Calculated properties

crystal; case; functional; remark; log10 of the forward rate constant in s⁻¹ (200 °C); log10 of the forward rate constant in s⁻¹ (300 °C); log10 of the forward rate constant in s⁻¹ (400 °C)
bond-breaking step MoO₂I₂* → MoO₂I* + iodine adatom on molybdenum (110) with a preadsorbed CO density of 10.7 nm⁻²; simulation cell of 1.12 nm² in the surface plane; harmonic transition-state theory on r2SCAN+rVV10//rev-vdW-DF2; "the same calculation in rev-vdW-DF2 missed its lab check on clean surfaces' barriers; the layer rearranges into a higher form than its reference, and a lower one may exist; the barrier may be too high, as the path starts above the reactants' lowest state; the saddle has no imaginary mode on a rigid slab; may be too fast, as any rise to the separated fragments isn't counted"; -3.1; -0.4; 1.5